Q: What does r²SCAN+rVV10 give for rhombohedral MnPt3Se8 in R-3m, No. 166 (T/K = 300)?
A: The median group velocity v_g of the heat carriers in the direction of maximum thermal conductivity is 1.9 km/s and the median phonon scattering time for heat-carrying modes in the direction of best heat conduction is 47 ps.

Task: estimate the r²SCAN+rVV10 result for Sr2ZnBiAs in Cmc21 (at 600 K).
Answer: median group velocity v_g of the heat carriers in the direction of maximum thermal conductivity 1.2 km/s and median phonon scattering time for heat-carrying modes in the direction of best heat conduction 4.5 ps

Q: What does r²SCAN+rVV10 give for orthorhombic Rb2MnS2 in Ibam, No. 72 (T/K = 300)?
A: The median group velocity v_g of the heat carriers in the direction of maximum thermal conductivity is 1.6 km/s and the median phonon scattering time for heat-carrying modes in the direction of best heat conduction is 5.8 ps.

Task: estimate the r²SCAN+U result for orthorhombic Mg2FeO4 in Cmmm, No. 65 (T/K = 600).
Answer: median v_g of heat-carrying phonons along the direction of lowest κ 3.3 km/s and median phonon lifetime (heat-carrying modes, minimum-κ direction) 2.8 ps

Task: estimate the r²SCAN+rVV10 result for monoclinic La2NI3 in C2/m, No. 12 (T/K = 300).
Answer: median group velocity v_g of the heat carriers in the direction of maximum thermal conductivity 1.3 km/s and median phonon scattering time for heat-carrying modes in the direction of best heat conduction 9.0 ps

Task: estimate the r2SCAN result for ε-Bi2O3 in Pccn (at 300 K).
Answer: median v_g of heat-carrying phonons along the direction of lowest κ 0.86 km/s and median phonon lifetime (heat-carrying modes, minimum-κ direction) 11 ps

Q: What does r2SCAN give for Ca2CuCoN2 in Pmmm (at 600 K)?
A: The median group velocity v_g of the heat carriers in the direction of maximum thermal conductivity is 4.4 km/s and the median phonon scattering time for heat-carrying modes in the direction of best heat conduction is 2.5 ps.

Task: estimate the r2SCAN result for BaSrV4N8 in P-31m (at 300 K).
Answer: median v_g of heat-carrying phonons along the direction of lowest κ 2.2 km/s and median phonon lifetime (heat-carrying modes, minimum-κ direction) 24 ps

Q: What does r2SCAN give for Te2O5 in P21 (at 300 K)?
A: The median v_g of heat-carrying phonons along the direction of lowest κ is 1.4 km/s and the median phonon lifetime (heat-carrying modes, minimum-κ direction) is 21 ps.

Q: What does r²SCAN+rVV10 give for rhombohedral CrS2 (chromium disulfide) in R3m, No. 160 (T/K = 600)?
A: The median group velocity v_g of the heat carriers in the direction of maximum thermal conductivity is 3.1 km/s and the median phonon scattering time for heat-carrying modes in the direction of best heat conduction is 7.8 ps.

Task: estimate the r²SCAN+rVV10 result for RbSnSe2S in P-1 (at 300 K).
Answer: median group velocity v_g of the heat carriers in the direction of maximum thermal conductivity 1.2 km/s and median phonon scattering time for heat-carrying modes in the direction of best heat conduction 4.9 ps

Task: estimate the r²SCAN+rVV10 result for monoclinic SiS2 (silicon disulfide) in P2_1/c, No. 14 (T/K = 300).
Answer: median v_g of heat-carrying phonons along the direction of lowest κ 1.4 km/s and median phonon lifetime (heat-carrying modes, minimum-κ direction) 13 ps

Task: estimate the r2SCAN result for rhombohedral LaCr4Se8 in R-3m, No. 166 (T/K = 600).
Answer: median group velocity v_g of the heat carriers in the direction of maximum thermal conductivity 1.5 km/s and median phonon scattering time for heat-carrying modes in the direction of best heat conduction 7.2 ps

Q: What does r²SCAN+U give for orthorhombic MnSiO3 (manganese metasilicate) in Pbcn, No. 60 (T/K = 600)?
A: The median v_g of heat-carrying phonons along the direction of lowest κ is 1.4 km/s and the median phonon lifetime (heat-carrying modes, minimum-κ direction) is 0.61 ps.

Q: What does r²SCAN+U give for olivine MgFeSiO4 (T/K = 600)?
A: The median group velocity v_g of the heat carriers in the direction of maximum thermal conductivity is 3.0 km/s and the median phonon scattering time for heat-carrying modes in the direction of best heat conduction is 2.0 ps.

Task: estimate the r²SCAN+rVV10 result for rhombohedral Bi2MnTe4 (manganese bismuth telluride) in R-3m, No. 166 (T/K = 300).
Answer: median group velocity v_g of the heat carriers in the direction of maximum thermal conductivity 1.0 km/s and median phonon scattering time for heat-carrying modes in the direction of best heat conduction 11 ps

Q: What does r²SCAN+rVV10 give for orthorhombic Ba2OI2 in Ibam, No. 72 (T/K = 300)?
A: The median v_g of heat-carrying phonons along the direction of lowest κ is 1.0 km/s and the median phonon lifetime (heat-carrying modes, minimum-κ direction) is 5.5 ps.

Task: estimate the r²SCAN+rVV10 result for monoclinic ZnSiP in Cm, No. 8 (T/K = 600).
Answer: median v_g of heat-carrying phonons along the direction of lowest κ 1.7 km/s and median phonon lifetime (heat-carrying modes, minimum-κ direction) 2.7 ps

Q: What does r²SCAN+rVV10 give for monoclinic BiInSeS2 in P2_1/m, No. 11 (T/K = 300)?
A: The median v_g of heat-carrying phonons along the direction of lowest κ is 1.1 km/s and the median phonon lifetime (heat-carrying modes, minimum-κ direction) is 30 ps.

Q: What does r2SCAN give for orthorhombic InB4O7 in Pmn2_1, No. 31 (T/K = 300)?
A: The median group velocity v_g of the heat carriers in the direction of maximum thermal conductivity is 2.6 km/s and the median phonon scattering time for heat-carrying modes in the direction of best heat conduction is 2.7 ps.

Task: estimate the r²SCAN+rVV10 result for trigonal Sr2TeI2 in P-3m1, No. 164 (T/K = 300).
Answer: median v_g of heat-carrying phonons along the direction of lowest κ 0.52 km/s and median phonon lifetime (heat-carrying modes, minimum-κ direction) 20 ps

Task: estimate the r2SCAN result for tetragonal Na2Fe2OSe2 in I4/mmm, No. 139 (T/K = 300).
Answer: median group velocity v_g of the heat carriers in the direction of maximum thermal conductivity 2.1 km/s and median phonon scattering time for heat-carrying modes in the direction of best heat conduction 5.9 ps

Q: What does r²SCAN+rVV10 give for Ba2LaInS5 in Cmc21 (at 300 K)?
A: The median v_g of heat-carrying phonons along the direction of lowest κ is 1.3 km/s and the median phonon lifetime (heat-carrying modes, minimum-κ direction) is 16 ps.

Q: What does r²SCAN+rVV10 give for K2SnAs2S6 in P-3 (at 300 K)?
A: The median group velocity v_g of the heat carriers in the direction of maximum thermal conductivity is 1.7 km/s and the median phonon scattering time for heat-carrying modes in the direction of best heat conduction is 5.1 ps.

Task: estimate the r2SCAN result for hexagonal NaNbO2 in P6_3/mmc, No. 194 (T/K = 600).
Answer: median v_g of heat-carrying phonons along the direction of lowest κ 3.0 km/s and median phonon lifetime (heat-carrying modes, minimum-κ direction) 8.2 ps

Task: estimate the r²SCAN+rVV10 result for monoclinic K2CaThSe4 in P2/m, No. 10 (T/K = 300).
Answer: median v_g of heat-carrying phonons along the direction of lowest κ 1.0 km/s and median phonon lifetime (heat-carrying modes, minimum-κ direction) 11 ps

Task: estimate the r²SCAN+U result for monoclinic AgFe(SeO4)2 in C2/m, No. 12 (T/K = 300).
Answer: median v_g of heat-carrying phonons along the direction of lowest κ 0.97 km/s and median phonon lifetime (heat-carrying modes, minimum-κ direction) 1.0 ps

Task: estimate the r2SCAN result for RbAu(SeO4)2 in C2/m (at 300 K).
Answer: median v_g of heat-carrying phonons along the direction of lowest κ 0.93 km/s and median phonon lifetime (heat-carrying modes, minimum-κ direction) 3.1 ps

Q: What does r2SCAN give for monoclinic V5Te4 in C2/m, No. 12 (T/K = 600)?
A: The median v_g of heat-carrying phonons along the direction of lowest κ is 1.5 km/s and the median phonon lifetime (heat-carrying modes, minimum-κ direction) is 14 ps.

Q: What does r2SCAN give for orthorhombic CuAuIn2S4 in Fmm2, No. 42 (T/K = 300)?
A: The median group velocity v_g of the heat carriers in the direction of maximum thermal conductivity is 1.6 km/s and the median phonon scattering time for heat-carrying modes in the direction of best heat conduction is 14 ps.

Task: estimate the r²SCAN+U result for α-manganese tetrafluoride (T/K = 600).
Answer: median v_g of heat-carrying phonons along the direction of lowest κ 1.7 km/s and median phonon lifetime (heat-carrying modes, minimum-κ direction) 4.8 ps

Task: estimate the r2SCAN result for monoclinic Li3TaO4 (lithium orthotantalate) in C2/m, No. 12 (T/K = 300).
Answer: median group velocity v_g of the heat carriers in the direction of maximum thermal conductivity 4.7 km/s and median phonon scattering time for heat-carrying modes in the direction of best heat conduction 2.5 ps